C₁₄H₁₂F₁₂I₂N₂ (space group P1̄, triclinic), at a pressure of 6 GPa by rVV10 => lowest optical phonon at the zone centre (negative if imaginary) 47.56 cm⁻¹
C₈H₇SbO₂ (space group P2₁, monoclinic) by rVV10 => lowest optical phonon at the zone centre (negative if imaginary) 22.57 cm⁻¹
Zn₄Be₃S₅Se₂ (space group R3m, rhombohedral) by MACE-MPA-0 (machine-learned potential) => lowest optical phonon at the zone centre (negative if imaginary) 40.25 cm⁻¹
Heusler AlFe₂V, -0.5% biaxial strain parallel to (001) by PET-OMat-S (machine-learned potential) => lowest optical phonon at the zone centre (negative if imaginary) 237.7 cm⁻¹
YInTi2O7 (space group Imma) by HSE06 => lowest optical phonon at the zone centre (negative if imaginary) -113.5 cm⁻¹
AlCu₆Ti (space group Pmm2, orthorhombic) by PET-OMat-S (machine-learned potential) => lowest optical phonon at the zone centre (negative if imaginary) 95.58 cm⁻¹
AlZr₄ (space group I4/mmm, tetragonal) by PET-OMat-S (machine-learned potential) => lowest optical phonon at the zone centre (negative if imaginary) 81.31 cm⁻¹
IrMn₂N (space group P6̄m2, hexagonal) by SevenNet-0 (machine-learned potential) => lowest optical phonon at the zone centre (negative if imaginary) 55.40 cm⁻¹
Ag₆Co (space group R3̄m, rhombohedral) by PET-OMat-S (machine-learned potential) => lowest optical phonon at the zone centre (negative if imaginary) 57.29 cm⁻¹
Zn₂SnHgTe₄ (space group C2/m, monoclinic) by MACE-MPA-0 (machine-learned potential) => lowest optical phonon at the zone centre (negative if imaginary) 19.37 cm⁻¹
C₁₄H₁₆N₂O₆ (space group P1̄, triclinic) by rVV10 => lowest optical phonon at the zone centre (negative if imaginary) 57.49 cm⁻¹
Al₄Cu₂W₃ (space group C2/m, monoclinic) by EAM (force field) => lowest optical phonon at the zone centre (negative if imaginary) 40.07 cm⁻¹
BiYRb₂S₄ (space group P2/m, monoclinic) by PBEsol => lowest optical phonon at the zone centre (negative if imaginary) 51.80 cm⁻¹, mean electronic relative permittivity 6.117, long-wavelength refractive index (mean over directions) 2.473
Sn₂MgSe₃ (space group Immm, orthorhombic) by PET-OMat-S (machine-learned potential) => lowest optical phonon at the zone centre (negative if imaginary) -33.21 cm⁻¹
Ca2Zn2GeSn (space group P-6m2) by SG4 => lowest optical phonon at the zone centre (negative if imaginary) -69.76 cm⁻¹
Ba2NbIrO6 (space group Fm-3m) by BLYP => lowest optical phonon at the zone centre (negative if imaginary) 116.4 cm⁻¹
IrW₄Ti₅ (space group P4/mmm, tetragonal) by r2SCAN => lowest optical phonon at the zone centre (negative if imaginary) 45.65 cm⁻¹
CoRu₂Si (space group F4̄3m, cubic) by HSE06 => lowest optical phonon at the zone centre (negative if imaginary) 215.6 cm⁻¹
AuCo₂Lu₂YMg₃ (space group Amm2, orthorhombic) by PET-OMat-S (machine-learned potential) => lowest optical phonon at the zone centre (negative if imaginary) 62.51 cm⁻¹
FeCr₃ (space group Pm3̄n, cubic) by HSEsol (remark: doubtful) => lowest optical phonon at the zone centre (negative if imaginary) -59.41 cm⁻¹
Ba3SiI2 (space group Immm) by PET-MAD-S 1.6 (machine-learned potential) => lowest optical phonon at the zone centre (negative if imaginary) 41.66 cm⁻¹
SnSc₂CdO₆ (space group R3, rhombohedral) by r2SCAN => lowest optical phonon at the zone centre (negative if imaginary) 109.6 cm⁻¹
Au₄Hf (space group I4/m, tetragonal) by PBEsol => lowest optical phonon at the zone centre (negative if imaginary) 77.87 cm⁻¹
Cr₈Ta (space group I4/mmm, tetragonal) by PET-OMat-S (machine-learned potential) => lowest optical phonon at the zone centre (negative if imaginary) 133.7 cm⁻¹